DFT results

Formula	Symmetry	Case	Functional	Remark	WF [eV]
monoclinic ordered RhAs0.5Sb0.5(001) surface	P21/c	t_film = 11.5 Å	DFT-PBEsol	-	4.73
Co2AgCu	R3m	(11-20) surface, 6.5 Å film	r2SCAN+rVV10	-	4.33
hexagonal Mn3Ga(10-10) surface	P63/mmc	t_film = 8.8 Å	DFT-PBEsol	not the ground state; doubtful	4.68
tetragonal HfNb4N5(100) surface	I4/m	t_film = 7.0 Å	HISS	-	3.06
Pt2Ag3	I4/mmm	(101) surface, 8.3 Å film	hybrid DFT (HSE06)	-	4.63
tetragonal ordered Hf2.5Zr0.5Co2(110) surface	P4/mmm	t_film = 4.4 Å	DFT-PBEsol	-	3.79
tetragonal LaRhNiSnSb(100) surface	P4/nmm	t_film = 8.8 Å	DFT-PBEsol	-	4.02
hexagonal Bi3Se3O(0001) surface	P63/m	t_film = 12.1 Å	GAM	-	3.75
hexagonal Zr3NiCu2Al3(10-10) surface	P-62m	t_film = 11.2 Å	BEEF-vdW	-	3.58
Y5PtZn4	P4/mmm	(110) surface, 5.0 Å film	DFT (LDA)	-	2.72
Cu5Ge	C2/m	(100) surface, 11.4 Å film	DFT (LDA)	-	4.61
RhPtGe2	Pmn21	(010) surface, 5.5 Å film	HSE03	-	4.76
tetragonal RbCo2Se2(101) surface	I4/mmm	t_film = 11.0 Å	DFT-PBEsol	-	3.71
ordered InTe0.5S0.5	-	F(S) defect in a sheet, 1/9 substitution	DFT-PBEsol	doubtful	4.60
monoclinic V5Mo(010) surface	C2/m	t_film = 8.5 Å	DFT (r2SCAN)	-	4.79
NbMoSe4	-	sheet	rMS-RPBEl	-	5.40